{"formula": "tetragonal FeAlSi", "sg": "P4mm", "xc": "r²SCAN", "bulk modulus [GPa]": 114}
{"formula": "Ga2Se2S", "sg": "Imm2", "xc": "r²SCAN+rVV10", "bulk modulus [GPa]": 38}
{"formula": "Cu2InGaS4", "sg": "I-42m", "xc": "r²SCAN+rVV10", "bulk modulus [GPa]": 84}
{"formula": "monoclinic SiPN3", "sg": "Cc", "xc": "r²SCAN+rVV10", "bulk modulus [GPa]": 144}
{"formula": "cubic Hf3InC", "sg": "Pm-3m", "xc": "r²SCAN", "bulk modulus [GPa]": 152}
{"formula": "hexagonal Sr3SbN", "sg": "P63/mmc", "xc": "r²SCAN", "bulk modulus [GPa]": 35}
{"formula": "tetragonal La2Mn3CuGe4", "sg": "P-4m2", "xc": "r²SCAN", "bulk modulus [GPa]": 84}
{"formula": "D024 TiPd3", "xc": "r²SCAN", "bulk modulus [GPa]": 198}
{"formula": "monoclinic Cu2Ga2Te3S", "sg": "C2", "xc": "r²SCAN+rVV10", "bulk modulus [GPa]": 64}
{"formula": "cubic MgMnCo4", "sg": "F-43m", "xc": "r²SCAN", "bulk modulus [GPa]": 144}
{"formula": "YCuAl", "sg": "P-62m", "xc": "r²SCAN", "bulk modulus [GPa]": 88}
{"formula": "trigonal BiCo2O6", "sg": "P-31m", "xc": "r²SCAN+U", "bulk modulus [GPa]": 192}
{"formula": "LiGaSi2O6 clinopyroxene", "sg": "C2/c", "xc": "r²SCAN", "bulk modulus [GPa]": 130}
{"formula": "rhombohedral MgNiGe2O6", "sg": "R3", "xc": "r²SCAN+U", "bulk modulus [GPa]": 202}
{"formula": "tetragonal CaRh4Si3", "sg": "P4/mmm", "xc": "r²SCAN", "bulk modulus [GPa]": 152}
{"formula": "cubic Pr4AsS3", "sg": "Pm-3m", "xc": "r²SCAN+rVV10", "bulk modulus [GPa]": 88}